{"compound": "monoclinic HfO2", "space_group": "P21/c", "system": "W on Hf's site, charge 0, spin 1, about C1 symmetry, nucleus: Hf with 7 O at 2.05 to 2.24 Å, 3.42 Å from the atom with the most spin", "method": "DFT-HSE06", "remark": "hardly checked against measurements for such a metal; the isotropic part lacks core polarization", "¹⁷⁷Hf principal hyperfine coupling constant (smallest in magnitude) [MHz]": 4.81, "¹⁷⁷Hf principal hyperfine coupling constant (middle by magnitude) [MHz]": 5.20, "¹⁷⁷Hf A-tensor eigenvalue of largest magnitude [MHz]": 5.61}